DFT results

Q: What does r2SCAN meta-GGA give for Co$_{2}$TaB$_{2}$ in I4/mmm, No. 139?
A: The bulk modulus is 316 GPa.

Task: estimate the DFT (PBEsol) result for Mo5Ge3 in I4/mcm.
Answer: bulk modulus 236 GPa

Task: estimate the r2SCAN meta-GGA result for ordered Hf$_{0.2}$Zr$_{0.8}$N in I4/m, No. 87.
Answer: bulk modulus 267 GPa

Task: estimate the r2SCAN meta-GGA result for RuY$_{6}$O$_{12}$ in R$\bar{3}$, No. 148.
Answer: bulk modulus 153 GPa

Task: estimate the DFT (PBEsol) result for CaSc3AsSe3 in Pm-3m.
Answer: bulk modulus 81 GPa

Q: What does r2SCAN meta-GGA give for InNi$_{4}$Sb in P$\bar{6}$m2, No. 187?
A: The bulk modulus is 162 GPa.

Task: estimate the r2SCAN meta-GGA result for AgCo$_{4}$Sc$_{5}$ in P4/mmm, No. 123 (no spin).
Answer: bulk modulus 115 GPa

Task: estimate the r2SCAN meta-GGA result for yttrium nickel manganite in P2$_{1}$/c, No. 14.
Answer: bulk modulus 197 GPa

Q: What does r2SCAN meta-GGA give for Cu$_{2}$Ti$_{3}$ in P4/nmm, No. 129?
A: The bulk modulus is 137 GPa.

Q: What does r2SCAN+rVV10 give for InZnON in Pca2$_{1}$, No. 29?
A: The bulk modulus is 141 GPa.

Q: What does r2SCAN meta-GGA give for Zr8C3N2 in C2/m?
A: The bulk modulus is 161 GPa.

Q: What does r2SCAN+rVV10 give for clinosafflorite (cobalt diarsenide)?
A: The bulk modulus is 147 GPa.

Q: What does r2SCAN+U give for Pt$_{3}$ZnO$_{6}$ in Cmmm, No. 65?
A: The bulk modulus is 221 GPa.

Q: What does r2SCAN+D4 give for CuAlGeS4 in I-4?
A: The bulk modulus is 53 GPa.

Q: What does r2SCAN meta-GGA give for VTi$_{3}$C$_{4}$ in Cmmm, No. 65?
A: The bulk modulus is 278 GPa.

Q: What does r2SCAN meta-GGA give for YPt3Ge in P4mm?
A: The bulk modulus is 132 GPa.